DD-PBE0 on HSE06 geometries predicts that Ir on Zr's site in monoclinic ZrO2 in P21/c (charge +1, spin 1, about C1 symmetry, nucleus: Zr with 7 O at 2.04 to 2.39 Å, 3.37 Å from the atom with the most spin) (remark: hardly checked against measurements for such a metal; the ground state is unsure; the isotropic part lacks core polarization) has an axial hyperfine parameter b of ⁹¹Zr (defined by A∥ = a + 2b) of -1.07 MHz.